Relaxed structures from a DFT study of the aqueous cleavage of the Si-N bond of Si(CH3)(OH)2-NHSiH3 (a cluster model of SiCN) by HF2⁻ with NH4⁺; 3 further explicit waters, its parts already together

They can include metastable forms and fragments. Learned potentials proposed many of the starting structures.

The reactants' complex (1 C, 2 F, 20 H, 2 N, 5 O and 2 Si atoms, singlet), relaxed in B3LYP-D4 in a continuum of water:
32
pbc="F F F"
C 1.309 2.797 1.364
Si 1.1 1.496 0.084
O 2.126 0.249 0.194
O 1.124 2.153 -1.405
N -0.581 0.769 0.268
Si -2.067 1.804 0.165
F 1.712 -1.832 1.531
F -0.909 -1.096 -1.614
N 0.973 -2.844 -0.824
O -2.337 -2.301 0.387
O 0.386 0.417 -3.309
O -0.627 -1.137 2.349
H 0.599 3.626 1.223
H 2.331 3.206 1.316
H 1.156 2.373 2.369
H 1.978 -0.565 0.781
H 0.889 1.565 -2.178
H -0.684 0.022 -0.485
H -2.056 2.435 -1.168
H -1.985 2.803 1.247
H -3.22 0.901 0.339
H 1.281 -2.523 0.134
H -0.619 0.206 1.156
H 1.779 -2.858 -1.457
H 0.583 -3.79 -0.767
H 0.243 -2.18 -1.191
H -1.903 -1.897 -0.394
H -1.818 -1.956 1.143
H -0.227 0.798 -3.956
H -0.162 -0.201 -2.755
H 0.299 -1.46 2.151
H -0.671 -0.979 3.303

The products' complex (1 C, 2 F, 20 H, 2 N, 5 O and 2 Si atoms, singlet), relaxed in B3LYP-D4 in a continuum of water:
32
pbc="F F F"
C -1.249 -1.983 2.98
Si -0.653 -0.501 2.068
O -1.889 0.217 1.304
O 0.625 -0.793 1.086
N 0.113 -1.774 -1.371
Si -1.18 -2.948 -1.362
F -0.021 0.543 3.15
F -1.467 2.079 -0.331
N 2.268 1.417 0.382
O 2.21 1.219 -2.448
O -0.495 0.975 -2.439
O 0.38 3.461 0.843
H -2.078 -1.723 3.658
H -1.612 -2.742 2.269
H -0.437 -2.429 3.575
H -1.723 0.967 0.641
H 3.187 1.498 0.826
H 1.007 -2.119 -1.73
H -1.587 -3.418 -2.713
H -2.35 -2.316 -0.709
H -0.727 -4.118 -0.572
H 0.445 -1.196 0.167
H 1.783 0.554 0.706
H 2.368 1.372 -0.658
H 1.668 2.238 0.628
H -0.106 -0.891 -1.855
H 2.472 2.034 -2.901
H 1.222 1.184 -2.525
H -0.902 1.431 -1.645
H -1.023 1.243 -3.204
H -0.371 2.964 0.411
H 0.121 3.556 1.772

An intermediate (1 C, 2 F, 20 H, 2 N, 5 O and 2 Si atoms, singlet), relaxed in B3LYP-D4 in a continuum of water:
32
pbc="F F F"
C -0.317 -3.374 0.205
Si -0.17 -1.543 0.527
O 1.226 -0.879 1.197
O -1.237 -0.492 -0.191
N 1.01 -1.42 -1.295
Si 2.748 -1.788 -1.178
F -1.009 -1.532 2.006
F -0.112 1.16 -1.84
N -2.317 1.824 0.996
O 1.481 1.789 0.197
O -0.014 3.026 2.117
O -1.927 3.004 -1.563
H -0.783 -3.555 -0.776
H 0.676 -3.851 0.187
H -0.922 -3.875 0.974
H 1.183 -0.778 2.16
H -2.031 0.852 0.747
H 0.86 -0.465 -1.663
H 3.456 -0.578 -0.717
H 3.253 -2.173 -2.52
H 2.949 -2.92 -0.251
H -0.881 0.105 -0.906
H -2.396 2.352 0.1
H -1.56 2.263 1.566
H -3.206 1.826 1.503
H 0.546 -2.035 -1.971
H 0.904 1.652 -0.597
H 1.536 0.893 0.59
H 0.576 2.607 1.435
H 0.311 2.697 2.968
H -2.594 2.896 -2.257
H -1.235 2.309 -1.749

An intermediate (1 C, 2 F, 20 H, 2 N, 5 O and 2 Si atoms, singlet), relaxed in B3LYP-D4 in a continuum of water:
32
pbc="F F F"
C -0.432 -0.847 -1.91
Si -0.686 -1.274 -0.1
O -0.676 -3.081 -0.396
O 0.692 -1.48 0.88
N -2.277 -1.304 0.602
Si -3.143 0.019 1.286
F -0.591 0.454 0.382
F -0.979 -4.665 1.372
N 2.61 0.54 0.664
O 1.567 3.011 1.736
O 0.215 2.73 -0.671
O 2.36 1.615 -1.999
H -0.938 -1.563 -2.576
H 0.645 -0.888 -2.15
H -0.788 0.164 -2.153
H -1.203 -3.36 -1.159
H 1.057 -2.376 0.857
H -2.756 -2.202 0.613
H -3.369 1.144 0.339
H -2.52 0.594 2.509
H -4.482 -0.499 1.684
H -0.858 -3.976 0.603
H 2.642 0.806 -0.343
H 2.318 1.383 1.2
H 3.535 0.233 0.975
H 1.912 -0.231 0.796
H 1.066 3.116 0.894
H 2.2 3.745 1.747
H -0.505 3.267 -1.034
H -0.201 1.893 -0.351
H 2.032 0.952 -2.625
H 1.551 2.076 -1.674
